DFT results

HfTi2SiC4 in P3m1 by r2SCAN meta-GGA (remark: doubtful) → directional harmonic mean hole mass ⟨1/m_h*⟩⁻¹ 1.328 m0
CsLiTlBi in R3m by MS2 → directional harmonic mean hole mass ⟨1/m_h*⟩⁻¹ 0.360 m0
ilmenite-type ZnTiO3 in R-3, +2% biaxial strain in the (0001) plane by mBJ (remark: doubtful) → directional harmonic mean hole mass ⟨1/m_h*⟩⁻¹ 1.950 m0
Sr5N2Se2 in C2/m, at 8 GPa by r2SCAN meta-GGA → directional harmonic mean hole mass ⟨1/m_h*⟩⁻¹ 0.881 m0
4H-GeC, -4.5% [0001] uniaxial strain by DFT (PBEsol) → directional harmonic mean hole mass ⟨1/m_h*⟩⁻¹ 0.402 m0, E_strain 35.95 meV atom⁻¹, uniaxial tensile stress (negative in compression) -21.64 GPa
ordered Ga0.2Al0.8As0.4Sb0.6 in I-4m2, (001)-plane biaxial strain: -1.5% by r2SCAN meta-GGA → directional harmonic mean hole mass ⟨1/m_h*⟩⁻¹ 0.202 m0, E_strain 3.841 meV atom⁻¹, direction-averaged in-plane stress σ_ip (positive for tension) -1.544 GPa
KFeSe2 in C2/c, (001)-plane biaxial strain: -1.5% by DFT (PBEsol) (remark: doubtful: the gap is so narrow that the bands may be inverted) → directional harmonic mean hole mass ⟨1/m_h*⟩⁻¹ 0.925 m0
C8H9ClN2O3 in P-1 by rVV10 (remark: doubtful) → directional harmonic mean hole mass ⟨1/m_h*⟩⁻¹ 4.270 m0